Calculated properties

According to r2SCAN, the (211) facet of Fe₂AlSi (#225) has a surface energy σ of 2.05 J m⁻². According to r2SCAN, the (110) surface of Os2GeSi2 (Pbcn) (remark: may be polar) has a surface energy σ of 1.91 J m⁻². According to r2SCAN, the (001) facet of Zr₅In₁₂Sn₃ (#87) has a surface energy σ of 0.96 J m⁻². At the r2SCAN+rVV10 level, the (110) surface of DyAl3C3 (Pbca) shows a surface energy σ of 2.29 J m⁻². According to r2SCAN+rVV10, the (100) facet of Cs₂HfO₃ (#63) has a surface energy σ of 0.28 J m⁻². According to r2SCAN, the (331) surface of Sr2Pd6Si (Fm-3m) (remark: perhaps lowered by a distortion) has a surface energy σ of 1.26 J m⁻². According to r2SCAN, the (103) facet of Ni₆RuZn (#141) has a surface energy σ of 2.21 J m⁻². At the r2SCAN level, the (100) facet of Sr₄HfTi₃O₁₂ (#88) shows a surface energy σ of 1.26 J m⁻². According to r2SCAN, the (331) facet of ScVFe₂ (#225) has a surface energy σ of 1.76 J m⁻². At the r2SCAN level, the (331) facet of TiTaOs₂ (#225) shows a surface energy σ of 2.71 J m⁻². According to r2SCAN, the (103) facet of ZrSe (#109) has a surface energy σ of 1.42 J m⁻². According to r2SCAN, the (102) facet of CuAl₃PN₅ (#4) has a surface energy σ of 1.98 J m⁻².